Computed values

Y$_6$Se$_3$S$_2$ [#166] / r2SCAN+rVV10 / ε$_2$^inter(0.5 eV): 132 / ε$_2$^inter(0.75 eV): 38 / ε$_2$^inter(1 eV): 33 / ε$_2$^inter(1.25 eV): 19 / ε$_2$^inter(1.5 eV): 13 / ε$_2$^inter(2 eV): 5.3
AgInSn$_3$ [#12] / r2SCAN meta-GGA / ε$_2$^inter(3 eV): 9.7 / ε$_2$^inter(5 eV): 2.4
Sr$_2$IrZn$_2$ [#12] / r2SCAN meta-GGA / ε$_2$^inter(0.5 eV): 60 / ε$_2$^inter(0.75 eV): 34 / ε$_2$^inter(1 eV): 19 / ε$_2$^inter(1.25 eV): 15 / ε$_2$^inter(1.5 eV): 14 / ε$_2$^inter(2 eV): 13
HfGaAl [#74] / r2SCAN meta-GGA / ε$_2$^inter(0.5 eV): 57 / ε$_2$^inter(0.75 eV): 44 / ε$_2$^inter(1 eV): 31 / ε$_2$^inter(1.25 eV): 29 / ε$_2$^inter(1.5 eV): 32 / ε$_2$^inter(2 eV): 33